Simulation summary

We ran r2SCAN on ScVFe (Imma) and found that its reflectance at 450 nm is 50 %, its reflectance at 550 nm is 57 %, its reflectance at 633 nm is 61 % and its reflectance at 650 nm is 62 %.

We ran r2SCAN+rVV10 shifted to the HSE06 gap on Cs2NaBiCl6 (Fm-3m) and found that its RI (long-wavelength limit) is 1.80, its clamped-ion dielectric permittivity ε(∞) is 3.26, its refractive index n (λ = 589 nm) is 1.85, its Vd is 26, its photon energy hν at the 1 per micron onset of direct absorption is 4.87 eV and its calculated absorption threshold measured from the band-gap energy is 0.18 eV.

We ran r2SCAN on RuIr5 (P4/mmm) and found that its density of states at the Fermi level is 0.87 per eV per atom.

We ran r2SCAN on La2CuPtO6 (No. 12) and found that its hole effective mass at 14° from the a axis is 3.1 mₑ, its hole effective mass at 14° from the c* axis is 6.3 mₑ and its hole effective mass along b is 7.0 mₑ.